Q: What does hybrid DFT (HSE06) give for a (100)-oriented film of Sn3ScMg2 (~9 Å thick ({110} of the parent tetragonal lattice), outermost Mg replaced by In)?
A: The density of states within about 0.2 eV of the Fermi energy is 0.460 states/eV per atom.

Q: What does DFT (LDA) give for NbCrMo4 (space group P2/m)?
A: The density of states within about 0.4 eV of the Fermi energy is 0.626 states/eV per atom.

Q: What does DFT-PBEsol give for sulfur incorporated on the selenium sublattice (next to 4 Sr and 2 Y) in YSr4Se5 (space group I4/m, No. 87) (1/15 substitution)?
A: The energy of substitution is -0.24 eV.

Task: estimate the hybrid DFT (HSE06) result for Ag4Au (space group I4/mmm, No. 139) (remark: doubtful: it includes the strain energy of another functional's geometry).
Answer: ΔHf -0.02 eV/atom

Task: estimate the DFT-PBEsol result for LiBaBiI5Cl (space group P1) (remark: doubtful).
Answer: directional harmonic mean hole mass ⟨1/mh*⟩⁻¹ 1.074 m_0

Q: What does DFT (LDA) give for the (101) surface of Ti3WNi2 (space group P4/mmm) (11.7 Å film)?
A: The density of states within about 0.2 eV of the Fermi energy is 1.253 states/eV per atom.

Q: What does DFT (r2SCAN) give for a neutral hydrogen interstitial defect in In8Mg4Ba (space group C2/m, No. 12) (supercell of 26 atoms)?
A: The maximum host-atom displacement is 0.159 Å.

Q: What does DFT (r2SCAN) give for a neutral oxygen interstitial in GeO2 (space group Pna21, No. 33) (supercell of 24 atoms)?
A: The maximum host-atom displacement is 0.834 Å.